DFT (r2SCAN) run on BaPb2Ta2O8 in R3m finished: formation enthalpy = -2.55 eV atom⁻¹
RPA@r²SCAN run on ScHfTi2N4 in P2/m finished: formation enthalpy = -1.85 eV atom⁻¹